DFT results

We ran MACE-MPA-0 (machine-learned potential) on trigonal Pb1 S3 Sn2 (space group P-3m1) (-0.75% [1-100] uniaxial strain) and found that its volume per atom is 25.8 Å³ per atom.

When tetragonal Mo3 Ta1 V2 (space group I4/mmm) (lattice fixed to that of TaNb2Mo3) is calculated with r2SCAN+SOC, the electronic DOS in a window of about ±0.4 eV centered on the Fermi energy is 0.980 states/eV per atom.

We ran r2SCAN+SOC on rhombohedral C5 Hf2 Nb2 W1 (space group R3m) (+0.8% biaxial strain parallel to (0001)) and found that its electronic DOS in a window of about ±0.2 eV centered on the Fermi energy is 0.259 states/eV per atom.

When orthorhombic F14 In2 Sb1 Sc3 (space group Imm2) (15 GPa) is calculated with r²SCAN, the electron effective mass is 2.77 m_e.

When B4P3As (space group Amm2) (on the lattice of B4P3Sb) is calculated with GGA-PBEsol, the Voigt–Reuss–Hill shear modulus is 135.3 GPa, the Hill Young's modulus E_H is 292.7 GPa, the polycrystalline Poisson's ratio ν (Hill average) is 0.082, the polycrystalline longitudinal sound velocity is 9.408 km s⁻¹ and the speed of sound (shear waves, polycrystal) is 6.348 km s⁻¹.

When Mn2Cu3 (space group I4/mmm) is calculated with r²SCAN (remark: not the ground state), the calculated density is 7.689 g/cm3, the mean nearest-neighbor separation is 2.547 Å, the cell parameter a is 3.026 Å, the c-axis length is 14.17 Å and the average nearest-neighbor distance at the 10-coordinate Cu site is 2.612 Å.

We ran MS2 on cubic ordered Sc0.25In0.75N (space group Pm-3m) and found that its volume per atom is 12.3 Å³ per atom.

We ran r²SCAN on Mg6Pd8SbAs (space group P2/m) (+1% biaxial strain in the (001) plane, other dimensions held) and found that its mean nearest-neighbor separation is 2.721 Å, its smallest first-neighbour distance of arsenic is 2.683 Å and its longest center-to-vertex distance in the As coordination polyhedron is 2.755 Å.

We ran r²SCAN on orthorhombic Mn1 Nb1 Ta1 (space group Imma) (ferromagnetic (100) planes stacked antiferromagnetically) (remark: doubtful: it includes the strain energy of another functional's geometry) and found that its total energy relative to the ferromagnetically initialized calculation is 110.3 meV per Mn atom.

When rhombohedral Al1 Mo1 O2 (space group R-3m) (16 GPa) is calculated with mBEEF, the volume per atom is 10.2 Å³ per atom.

When monoclinic Ag1 Al8 Ir1 Pt4 (space group P2/m) is calculated with HSE, the theoretical energy gap is 0.00 eV.

We ran rVV10 on monoclinic C2H12F6N6Ti (space group C2/m) (remark: without LO-TO splitting) and found that its highest phonon wavenumber at q = 0 (without LO–TO splitting) is 3450 cm-1.

When monoclinic ordered Ta0.3Nb0.7 (space group C2/m) is calculated with HISS, the theoretical energy gap is 0.00 eV.

When tetragonal Au4 Ca3 Sc1 (space group P4/mmm) (-4.5% biaxial strain parallel to (001)) is calculated with r²SCAN, the electronic DOS in a window of about ±0.2 eV centered on the Fermi energy is 0.633 states/eV per atom and the average in-plane stress (tensile positive) is -4.611 GPa.

We ran rev-vdW-DF2 on orthorhombic Al1 Bi1 Ga1 N1 (space group Pmn21) and found that its electronic DOS in a window of about ±0.2 eV centered on the Fermi energy is 0.312 states/eV per atom.

We ran HSE06+D3(BJ) on trigonal Al4 B3 Ga1 N8 (space group P3m1) and found that its theoretical energy gap is 2.06 eV.